Simulation summary

HSE06 ΔSCF on r2SCAN+rVV10 geometries gives a surface Ga atom (bonded to 4 O, and to O of the adsorbate; 1.6 Å below the adsorbate-free surface's top heavy atom) beside reacted H2O (split into OH (on Ga and In) and H (on O)) on pristine surface of amorphous InGaZnO<sub>4</sub> (at a coverage of 0.86/nm²) (remark: its lab check passed, but had no case like this; one small patch, and a learned potential made the glass; its calibration, in a metal, may not carry over; other products may be lower) a core-level Ga 2p3/2 binding energy (from the vacuum level of the adsorbate-free surface, calibrated to one measured line) of 1124.23 eV.